RuAl(100) slab with one Sn atom substituted at the Ru site 1.3 Å below its Al-terminated surface
functional: rev-vdW-DF2
remark: this method missed its lab check on pure metals; metastable, as the impurity lies lower away from the site
substitution energy E_sub (Sn from solid α-Sn, Ru to solid Ru): 2.39 eV
ΔE_seg (this site minus the equivalent site at 4.3 Å depth): 1.16 eV

6-atom antimony cluster on the (0001) surface of ruthenium, lowest form found, unreacted with the surface
functional: PBEsol
remark: the same calculation in r2SCAN+rVV10 missed its lab check; a larger cell may hold a lower, longer shape
average adatom–adatom binding energy per atom of the cluster, isolated-adatom reference (positive = attractive): 0.00 eV
energy cost of splitting off one atom as an isolated adatom: -0.16 eV
energy released per atom on forming the adsorbed cluster from free gas-phase atoms (positive if exothermic): 4.91 eV
splitting energy into 4-atom + 2-atom adsorbed clusters: -0.28 eV
splitting energy into 3-atom + 3-atom adsorbed clusters: -0.39 eV

Cl/Si(001)-(2×1) with ε∥ = +1.5%, reaction H(g) + Cl* → HCl(g) (abstraction by a radical) at a surface Si atom, 2.44 nm² cell
functional: transition-state theory on HSE06-D3(BJ)//r2SCAN+rVV10 with a ωB97M-V cluster correction
remark: r2SCAN+rVV10 missed its lab check on barriers
log10 of the gas-surface reaction rate in s⁻¹ per free site at a reactant gas pressure of 1 Torr and 400 °C: 2.0
log10 of the gas-surface reaction rate in s⁻¹ per free site at a reactant gas pressure of 1 Torr and 600 °C: 3.0
log10 of the gas-surface reaction rate in s⁻¹ per free site at a reactant gas pressure of 1 Torr and 800 °C: 3.6
log10 of the gas-surface reaction rate in s⁻¹ per free site at a reactant gas pressure of 1 Torr and 1000 °C: 4.0

peroxide defect (q = +2) formed by hole self-trapping in amorphous In-Ga oxide with In:Ga = 1:5, on atoms within a few Å of an O site at the top of the valence band, originally bonded to Ga at 1.81 Å, Ga at 1.98 Å, In at 2.07 Å
functional: r2SCAN
remark: a learned potential made the glass; not checked against measurements, and a related check on crystals missed; a single hole may be bound too weakly; one site in one model; the holes would rather be in the valence band
U_eff: 0.16 eV